an uncharged 180° domain wall in an SnS-type monolayer of SnGeTe2 (Ge and Te above, Sn and Te below), started between two rows, two walls per 6 cells | LDA (remark: not checked against measurements; the wall may be at a saddle, and functionals differ widely) | wall energy (negative if stripes are preferred): 14.97 meV/Å | peak polar displacement between the walls as a share of the uniform layer's: 0.54
neutral 180° domain wall in SnS-type monolayer SnGeSe₂ with Ge and Se on top and Sn and Se at the bottom, started on a row with a lower metal, two walls per 10 cells | r²SCAN+rVV10 (remark: not checked against measurements; the wall may be at a saddle, and functionals differ widely) | wall energy (negative if stripes are preferred): 106.54 meV/Å | wall width (from the steepest gradient between rows): 4.3 Å | peak polar displacement between the walls as a share of the uniform layer's: 0.99
neutral 180° domain wall in SnS-type monolayer PbGeSe₂ with Ge and Se on top and Pb and Se at the bottom, started on a row with a lower metal, two walls per 6 cells | r²SCAN+rVV10 (remark: not checked against measurements; the wall may be at a saddle, and functionals differ widely) | wall energy (negative if stripes are preferred): 61.35 meV/Å | peak polar displacement between the walls as a share of the uniform layer's: 1.04
charge-neutral 180° DW in monolayer SnS-type SiS, starting geometry with the wall between two rows, 2 walls in 6 unit cells | LDA (remark: not checked against measurements; the wall may be at a saddle, and functionals differ widely) | wall energy (negative if stripes are preferred): 215.65 meV/Å | peak polar displacement between the walls as a share of the uniform layer's: 1.01